aqueous Si–Si hydrolysis of the silicon model cluster Si(SiH3)2(OH)–SiH3, 3 further explicit waters, in pure water, associative path / LC-ωPBE-D3(BJ)/SMD//B3LYP-D4 (remark: this method missed its lab check) / complexation free energy at 25 °C (reactant complex minus separated reactants): 10.4 kJ/mol / Gibbs energy change at 25 °C on going from the separated reactants to transition state 1 (Si-O formation accompanied by 2 H transfers): 97.6 kJ/mol / free energy ΔG of the reaction intermediate referenced to infinitely separated reactants (adduct, 25 °C): 96.7 kJ/mol / G_rel of TS2 (Si–Si scission + 2 H transfers, 25 °C, zero at isolated reactants): 119.3 kJ/mol / G_rel of the product complex (25 °C, reference: infinitely separated reactants): -65.3 kJ/mol
cleavage of the Si-N bond in Si(NHSiH3)2F-NHSiH3 (Si3N4 cluster model) by aqueous HF in the presence of H3PO4, 3 further explicit waters, etchant at 1 mol/L, its parts already together, associative path / PBE0-D3(BJ)/SMD//B3LYP-D4 (remark: this method missed its lab check) / complexation free energy at 25 °C (reactant complex minus separated reactants): 11.9 kJ/mol / activation free energy ΔG‡ from the isolated reactants to TS1 at 25 °C (H transfer with formation of the Si-F bond): 42.1 kJ/mol / Gibbs energy change from the separated reactants to the first intermediate (adduct) at 25 °C: -9.0 kJ/mol / G(TS2, 2 H transfers) − G(separated reactants) at 25 °C: 4.7 kJ/mol / Gibbs free energy of the second intermediate (adduct) relative to the separated reactants at 25 °C: -0.3 kJ/mol / free-energy change at 25 °C on going from the isolated reactants to the third transition state (formation of the Si-O bond): 17.6 kJ/mol
aqueous-phase scission of the silicon–oxygen bond in Si(OSiH3)3-OSiH3 (a molecular model for SiO2) by H3PO4, 3 further explicit waters, etchant at 1 mol/L, associative path / ωB97M-V/C-PCM//B3LYP-D4 (remark: this method missed its lab check) / complexation free energy at 25 °C (reactant complex minus separated reactants): 33.3 kJ/mol / Gibbs energy change from the separated reactants to the first intermediate (adduct) at 25 °C: 76.1 kJ/mol / ΔG‡(TS2, H transfer) measured from the separated reactants at 25 °C: 76.2 kJ/mol / Gibbs free energy of the second intermediate (adduct) relative to the separated reactants at 25 °C: 74.0 kJ/mol / G_rel of the product complex (25 °C, reference: infinitely separated reactants): 35.9 kJ/mol
cleavage of the Si–Si bond in the Si cluster model SiH2F-SiH3 by aqueous F⁻, 3 further explicit waters, etchant at 1 mol/L, associative path / LC-ωPBE-D3(BJ)/SMD//B3LYP-D4 (remark: this method missed its lab check) / complexation free energy at 25 °C (reactant complex minus separated reactants): 29.2 kJ/mol / Gibbs energy change from the separated reactants to the first intermediate (adduct) at 25 °C: 4.7 kJ/mol / relative Gibbs energy of TS2 (Si-Si cleavage, 25 °C, separated reactants = 0): 79.9 kJ/mol / G(INT2) − G(separated reactants) at 25 °C (bond broken, new group on the center): 74.2 kJ/mol / G(Int3) − G(separated reactants) at 25 °C (Int3: bond cleaved, new group on the centre): 68.9 kJ/mol / G_rel of the 4th TS (2 hydrogen transfers, 25 °C, zero at separated reactants): 67.9 kJ/mol